Compound, Space group, Case, Functional, Remark, Electron work function [eV]
tetragonal Ga2SbS4, I4/m, "(100)-oriented surface, 14.4 Å film", PBEsol, -, 5.55
tetragonal SrCa2Pd2, P4/mbm, "(100)-oriented surface, 7.9 Å film", r²SCAN+SOC, -, 2.43
BaSrCu2Si2, -, "(11-20) film, about 8 Å thick, with Cs for the outermost Ba", HSE06, doubtful: this k-mesh is coarse for a metal, 2.98
Y2PtTe, -, "slab model of the (11-20) surface, about 10 Å thick (on the ordered crystal's own axes)", HSE06, -, 3.38
orthorhombic La5FeAg2, Pbam, "(100)-oriented surface, 9.1 Å film", HSE06, -, 2.74
orthorhombic Nb2CN, Imm2, "(100)-oriented surface, 6.0 Å film", PBEsol, -, 4.02
monoclinic Y6Bi5Te, C2/m, "(010)-oriented surface, 19.8 Å film", PBEsol, -, 3.79
RuPtNi2, P4/mmm, "(110) surface, 11.2 Å film", WC, -, 4.94
BaMgAu2Zn, -, "slab model of the (100) surface, about 9 Å thick, with Pd for the outermost Au", HISS, -, 3.23
Ir3Co4Pt, P4mm, "(110) surface, 9.3 Å film", PBEsol, -, 5.34
trigonal Cr2Al, P-3m1, "(10-10)-oriented surface, 7.0 Å film", PBEsol, -, 4.01
hexagonal La3IrSn3Ge2, P-62m, "(10-10)-oriented surface, 6.6 Å film", BLYP, -, 1.93
WPd3, -, "(100) film, about 9 Å thick ({0001} on the underlying hexagonal axes), with Ni for the outermost Pd", r²SCAN, -, 5.04
monoclinic FePt2Ni6, C2/m, "(100)-oriented surface, 7.7 Å film", HSE06, -, 4.27
La4RuAu, C2/c, "(001) surface, 12.2 Å film", r²SCAN, -, 2.56
orthorhombic ordered Ta0.5Nb0.5Mo, Cmm2, "(100)-oriented surface, 9.5 Å film", r²SCAN, -, 3.71
monoclinic RhAuGa3, C2/m, "(110)-oriented surface, 13.1 Å film", PBEsol, -, 4.59
tetragonal Ti5Au2Al, I4/mmm, "(100)-oriented surface, 4.0 Å film", r²SCAN, -, 3.85
hexagonal HfCu2, P6/mmm, "(11-20)-oriented surface, 10.6 Å film", vdW-DF3-opt2, -, 4.52
tetragonal PtNi3, I4/mmm, "(100)-oriented surface, 3.6 Å film", HSE06, "doubtful: the cells may be in different spin or electronic states, so their differences needn't come from the stated change", 4.80
Y3GeTe2, P-3m1, "(11-20) surface, 8.5 Å film", HSE06, -, 3.29
trigonal Nb2CSTe, P3m1, "2D form, 1 layer", rVV10, doubtful, 5.88
tetragonal BaIr4Si4, I4/m, "(001)-oriented surface, 8.2 Å film", r²SCAN, -, 4.39
tetragonal Pt4Pd4Bi, I4/mmm, "(100)-oriented surface, 12.7 Å film", PBEsol, -, 4.90
Au4AgSn, -, "slab model of the (010) surface, about 13 Å thick (on the ordered crystal's own axes)", PBEsol, -, 4.91
CrRh2, -, "slab model of the (10-10) surface, about 12 Å thick, with Ru for the outermost Rh", PBEsol, -, 4.93
RuIr4, I4/m, "(100) surface, 12.1 Å film", PBEsol, -, 5.18
monoclinic Mg8In3, C2/m, "(100)-oriented surface, 9.6 Å film", LDA, -, 3.35
CuInSn, R-3m, "(11-20) surface, 8.9 Å film", HSE06, -, 4.24
monoclinic Ta2NbMo2S10, Cm, "2D form, 2 layers", r²SCAN, -, 6.06
monoclinic BaAs3, P21/c, "(010)-oriented surface, 11.7 Å film", PBEsol, -, 3.91
D019 Ti3Sn, P63/mmc, "(10-10)-oriented surface, 15.2 Å film", rev-vdW-DF2, -, 4.44